a neutral Ru atom interacting with a neutral Pb atom in vacuum (lowest electronic state found, relative to the separate atoms) was studied in scalar-relativistic MP2 (remark: not checked against measurements; lacks spin-orbit coupling, which matters here; less sure, as one determinant describes the pair poorly; far from CCSD(T), as second order isn't enough), where its two-body interaction energy at 2.2 Å separation equals -4.016 eV.

an isolated pair of neutral Cr and Te atoms (lowest electronic state found, relative to the separate atoms) was studied in scalar-relativistic CCSD(T) (remark: not checked against measurements), where its two-body interaction energy at 1.6 Å separation equals 12.82 eV, its two-body interaction energy at 1.8 Å separation equals 3.856 eV, its two-body interaction energy at 2 Å separation equals -0.159 eV and its two-body interaction energy at 2.2 Å separation equals -1.755 eV.

Within scalar-relativistic r²SCAN, a neutral Ni atom interacting with a neutral Ga atom in vacuum (lowest electronic state found, relative to the separate atoms) (remark: not checked against measurements) is found to have a two-body interaction energy at 0.25 Å separation of 9032.6 eV, a two-body interaction energy at 0.3 Å separation of 5880.2 eV, a two-body interaction energy at 0.35 Å separation of 4009.2 eV, a two-body interaction energy at 0.4 Å separation of 2692.2 eV, a two-body interaction energy at 0.45 Å separation of 1858.5 eV and a two-body interaction energy at 0.5 Å separation of 1324.3 eV.

a neutral Cl atom interacting with a neutral V atom in vacuum (lowest electronic state found, relative to the separate atoms) was studied in scalar-relativistic PBE0 (remark: not checked against measurements), where its two-body interaction energy at 1.8 Å separation equals -2.371 eV and its two-body interaction energy at 2 Å separation equals -3.962 eV.

a neutral H atom interacting with a neutral In atom in vacuum (lowest electronic state found, relative to the separate atoms) was studied in scalar-relativistic CCSD(T) (remark: not checked against measurements), where its two-body interaction energy at 1.2 Å separation equals 1.592 eV, its two-body interaction energy at 1.3 Å separation equals -0.179 eV and its two-body interaction energy at 1.4 Å separation equals -1.324 eV.

Within scalar-relativistic CCSD(T), a neutral Mg atom interacting with a neutral Zn atom in vacuum (lowest electronic state found, relative to the separate atoms) (remark: not checked against measurements) is found to have a two-body interaction energy at 3 Å separation of 0.096 eV.

an isolated pair of neutral Ba and Tl atoms (lowest electronic state found, relative to the separate atoms) was studied in scalar-relativistic PBE0 (remark: not checked against measurements; lacks spin-orbit coupling, which matters here), where its two-body interaction energy at 1.2 Å separation equals 161.5 eV, its two-body interaction energy at 1.3 Å separation equals 108.9 eV, its two-body interaction energy at 1.4 Å separation equals 74.81 eV, its two-body interaction energy at 1.5 Å separation equals 52.04 eV, its two-body interaction energy at 1.6 Å separation equals 36.52 eV and its two-body interaction energy at 1.8 Å separation equals 18.24 eV.

Within scalar-relativistic r²SCAN, a neutral Tc atom interacting with a neutral Pd atom in vacuum (lowest electronic state found, relative to the separate atoms) (remark: not checked against measurements) is found to have a two-body interaction energy at 0.7 Å separation of 950.8 eV, a two-body interaction energy at 0.8 Å separation of 549.9 eV and a two-body interaction energy at 0.9 Å separation of 322.8 eV.

an isolated pair of neutral Se and Hf atoms (lowest electronic state found, relative to the separate atoms) was studied in scalar-relativistic r²SCAN (remark: not checked against measurements; lacks spin-orbit coupling, which matters here), where its two-body interaction energy at 1.6 Å separation equals 10.23 eV, its two-body interaction energy at 1.8 Å separation equals 0.247 eV, its two-body interaction energy at 2 Å separation equals -3.991 eV and its two-body interaction energy at 2.2 Å separation equals -5.370 eV.

Within scalar-relativistic CCSD(T), a neutral He atom interacting with a neutral Se atom in vacuum (lowest electronic state found, relative to the separate atoms) (remark: not checked against measurements) is found to have a two-body interaction energy at 0.07 Å separation of 8232.4 eV, a two-body interaction energy at 0.1 Å separation of 4822.8 eV, a two-body interaction energy at 0.125 Å separation of 3360.3 eV, a two-body interaction energy at 0.15 Å separation of 2442.7 eV, a two-body interaction energy at 0.2 Å separation of 1394.4 eV and a two-body interaction energy at 0.25 Å separation of 860.8 eV.

Within scalar-relativistic Hartree-Fock, an isolated pair of neutral Cr and In atoms (lowest electronic state found, relative to the separate atoms) (remark: not checked against measurements) is found to have a two-body interaction energy at 2 Å separation of 3.579 eV, a two-body interaction energy at 2.2 Å separation of 1.570 eV, a two-body interaction energy at 2.4 Å separation of 0.581 eV and a two-body interaction energy at 2.6 Å separation of 0.122 eV.

a neutral Mg atom interacting with a neutral Te atom in vacuum (lowest electronic state found, relative to the separate atoms) was studied in scalar-relativistic r²SCAN (remark: not checked against measurements), where its two-body interaction energy at 0.6 Å separation equals 698.8 eV, its two-body interaction energy at 0.7 Å separation equals 434.9 eV, its two-body interaction energy at 0.8 Å separation equals 269.6 eV, its two-body interaction energy at 0.9 Å separation equals 167.2 eV, its two-body interaction energy at 1 Å separation equals 106.1 eV and its two-body interaction energy at 1.1 Å separation equals 69.27 eV.

an isolated pair of neutral Fe and Ge atoms (lowest electronic state found, relative to the separate atoms) was studied in scalar-relativistic Hartree-Fock (remark: not checked against measurements), where its two-body interaction energy at 0.25 Å separation equals 8752.1 eV, its two-body interaction energy at 0.3 Å separation equals 5693.7 eV, its two-body interaction energy at 0.35 Å separation equals 3920.3 eV, its two-body interaction energy at 0.4 Å separation equals 2647.3 eV, its two-body interaction energy at 0.45 Å separation equals 1825.5 eV and its two-body interaction energy at 0.5 Å separation equals 1297.6 eV.

a neutral Nb atom interacting with a neutral Tc atom in vacuum (lowest electronic state found, relative to the separate atoms) was studied in scalar-relativistic CCSD(T) (remark: not checked against measurements), where its two-body interaction energy at 0.45 Å separation equals 3563.2 eV, its two-body interaction energy at 0.5 Å separation equals 2563.4 eV, its two-body interaction energy at 0.6 Å separation equals 1442.0 eV, its two-body interaction energy at 0.7 Å separation equals 861.1 eV, its two-body interaction energy at 0.8 Å separation equals 515.2 eV and its two-body interaction energy at 0.9 Å separation equals 302.3 eV.

Within scalar-relativistic MP2, a neutral Li atom interacting with a neutral Cs atom in vacuum (lowest electronic state found, relative to the separate atoms) (remark: not checked against measurements) is found to have a two-body interaction energy at 0.8 Å separation of 100.9 eV, a two-body interaction energy at 0.9 Å separation of 68.95 eV, a two-body interaction energy at 1 Å separation of 48.74 eV, a two-body interaction energy at 1.1 Å separation of 35.10 eV, a two-body interaction energy at 1.2 Å separation of 25.43 eV and a two-body interaction energy at 1.3 Å separation of 18.44 eV.

a neutral Pd atom interacting with a neutral Tl atom in vacuum (lowest electronic state found, relative to the separate atoms) was studied in scalar-relativistic MP2 (remark: not checked against measurements; lacks spin-orbit coupling, which matters here), where its two-body interaction energy at 1.8 Å separation equals 6.852 eV, its two-body interaction energy at 2 Å separation equals 0.912 eV, its two-body interaction energy at 2.2 Å separation equals -1.305 eV and its two-body interaction energy at 2.4 Å separation equals -1.944 eV.

Within scalar-relativistic CCSD(T), a neutral Cu atom interacting with a neutral Xe atom in vacuum (lowest electronic state found, relative to the separate atoms) (remark: not checked against measurements) is found to have a two-body interaction energy at 1.3 Å separation of 42.98 eV, a two-body interaction energy at 1.4 Å separation of 28.09 eV, a two-body interaction energy at 1.5 Å separation of 18.37 eV, a two-body interaction energy at 1.6 Å separation of 11.95 eV, a two-body interaction energy at 1.8 Å separation of 4.939 eV and a two-body interaction energy at 2 Å separation of 1.971 eV.

a neutral Cu atom interacting with a neutral Hf atom in vacuum (lowest electronic state found, relative to the separate atoms) was studied in scalar-relativistic PBE0 (remark: not checked against measurements), where its two-body interaction energy at 0.35 Å separation equals 7433.0 eV, its two-body interaction energy at 0.4 Å separation equals 4994.8 eV, its two-body interaction energy at 0.45 Å separation equals 3474.4 eV, its two-body interaction energy at 0.5 Å separation equals 2484.9 eV, its two-body interaction energy at 0.6 Å separation equals 1328.7 eV and its two-body interaction energy at 0.7 Å separation equals 719.6 eV.

an isolated pair of neutral Ni and Ag atoms (lowest electronic state found, relative to the separate atoms) was studied in scalar-relativistic LDA (remark: not checked against measurements), where its two-body interaction energy at 0.7 Å separation equals 583.9 eV, its two-body interaction energy at 0.8 Å separation equals 344.5 eV, its two-body interaction energy at 0.9 Å separation equals 212.3 eV, its two-body interaction energy at 1 Å separation equals 133.1 eV, its two-body interaction energy at 1.1 Å separation equals 83.56 eV and its two-body interaction energy at 1.2 Å separation equals 52.06 eV.

an isolated pair of neutral Mg and Sb atoms (lowest electronic state found, relative to the separate atoms) was studied in scalar-relativistic Hartree-Fock (remark: not checked against measurements), where its two-body interaction energy at 0.6 Å separation equals 684.4 eV, its two-body interaction energy at 0.7 Å separation equals 428.7 eV, its two-body interaction energy at 0.8 Å separation equals 272.6 eV, its two-body interaction energy at 0.9 Å separation equals 170.3 eV, its two-body interaction energy at 1 Å separation equals 108.4 eV and its two-body interaction energy at 1.1 Å separation equals 71.28 eV.

Within scalar-relativistic CCSD(T), a neutral Na atom interacting with a neutral As atom in vacuum (lowest electronic state found, relative to the separate atoms) (remark: not checked against measurements) is found to have a two-body interaction energy at 1.8 Å separation of 3.200 eV, a two-body interaction energy at 2 Å separation of 1.113 eV, a two-body interaction energy at 2.2 Å separation of -0.219 eV and a two-body interaction energy at 2.4 Å separation of -0.860 eV.

a neutral Na atom interacting with a neutral Re atom in vacuum (lowest electronic state found, relative to the separate atoms) was studied in scalar-relativistic r²SCAN (remark: not checked against measurements; lacks spin-orbit coupling, which matters here), where its two-body interaction energy at 1.5 Å separation equals 12.77 eV, its two-body interaction energy at 1.6 Å separation equals 8.970 eV, its two-body interaction energy at 1.8 Å separation equals 4.445 eV, its two-body interaction energy at 2 Å separation equals 1.995 eV, its two-body interaction energy at 2.2 Å separation equals 0.694 eV and its two-body interaction energy at 2.4 Å separation equals 0.027 eV.

Within scalar-relativistic LDA, an isolated pair of neutral Mn and Ru atoms (lowest electronic state found, relative to the separate atoms) (remark: not checked against measurements) is found to have a two-body interaction energy at 2 Å separation of -3.574 eV.

Within scalar-relativistic PBE0, a neutral Br atom interacting with a neutral W atom in vacuum (lowest electronic state found, relative to the separate atoms) (remark: not checked against measurements; lacks spin-orbit coupling, which matters here) is found to have a two-body interaction energy at 1.1 Å separation of 132.9 eV, a two-body interaction energy at 1.2 Å separation of 86.37 eV, a two-body interaction energy at 1.3 Å separation of 55.23 eV, a two-body interaction energy at 1.4 Å separation of 35.09 eV, a two-body interaction energy at 1.5 Å separation of 21.80 eV and a two-body interaction energy at 1.6 Å separation of 12.80 eV.